First-principles data

Q: What does DFT (r2SCAN) give for the platinum fluoride Pt₃₂F (P4̄3m) (without spin polarization)?
A: The density is 20.55 g/cm³, the cohesive energy is 5.47 eV/atom and the states at Fermi level is 1.668 per eV per atom.

Q: What does DFT (r2SCAN) give for BrCs₁₆F₁₅ (Fm3̄m)?
A: The density is 5.09 g/cm³, the energy above competing phases is 95 meV/atom and the cohesive energy is 3.49 eV/atom.

Q: What does r2SCANh give for YScSe2 (R3m)?
A: The net moment is 0.0 μB per atom.

Q: What does r2SCAN+rVV10 give for a neutral S vacancy in SrPb3S4 (Pm-3m)?
A: The change of the net moment by a vacancy is 0.00 μB.

Measurements on In0.5Ga0.5As (alloy) find a band gap of 0.8 eV (polycrystal, 100 K, direct, n = 5e16 to 2.5e18 cm-3, photoconductivity). Measurements on In0.5Ga0.5As (alloy, F-43m) find a band gap of 0.72 eV (polycrystal, 300 K, direct, n = 5e16 to 2.5e18 cm-3, photoconductivity).
Task: estimate the hybrid DFT (HSE06) result for CuAu-type In₀.₅Ga₀.₅As.
Answer: calculated least direct gap 0.62 eV, calculated band gap with spin-orbit coupling 0.49 eV, density 5.42 g/cm³ and energy above competing phases 22 meV/atom

Task: estimate the G₀W₀@r2SCAN (with r2SCAN's spin-orbit coupling added) result for CdIn3AsTe4 (P1).
Answer: calculated least direct gap by G0W0 with spin-orbit coupling 1.30 eV and calculated excess of the least direct gap over the band gap by G0W0 with spin-orbit coupling 0.00 eV

Q: What does hybrid DFT (HSE06) give for the yttrium aluminum sulfide YAlS₃ (Ama2)?
A: The calculated least direct gap is 3.28 eV and the calculated band gap with spin-orbit coupling is 3.28 eV.

Task: estimate the DFT (r2SCAN) result for ordered MnGa₀.₅Al₀.₅ (Pmmm).
Answer: mean energy of a set of vacancies 1.55 eV

Task: estimate the r2SCAN+rVV10 result for the calcium magnesium antimonide CaMgSb (P4/nmm).
Answer: shear modulus 25 GPa and Young's modulus 63 GPa

Task: estimate the DFT (r2SCAN) result for Ca2Au15Sn2 (R-3m).
Answer: volume 20 Å³ per atom

Q: What does DFT (r2SCAN) give for Sc4Mg3Fe (P4/mmm)?
A: The mean energy of a set of vacancies is 1.52 eV.

Q: What does r2SCAN+rVV10 give for a (111)-oriented surface of Er₂CuAl intermetallic (Fm3̄m)?
A: The work function is 3.0 eV.

Q: What does r2SCAN+U ΔSCF, scaled to measurement give for the rubidium potassium gadolinium iodide Rb₂KGdI₆ (C2)?
A: The estimated energy of Ce³⁺'s lowest 4f-5d absorption is 3.24 eV.

Task: estimate the r2SCAN+rVV10 result for Tl2BeGeTe4 (I-42m).
Answer: shear modulus 17 GPa and Young's modulus 42 GPa

Task: estimate the r2SCAN+rVV10 result for EuGeBr (P-3m1).
Answer: shear modulus 13 GPa and Young's modulus 33 GPa

Task: estimate the r2SCAN+rVV10 result for BaHgSe2 (Pmc21).
Answer: density 6.64 g/cm³, energy above competing phases -15 meV/atom and cohesive energy 3.46 eV/atom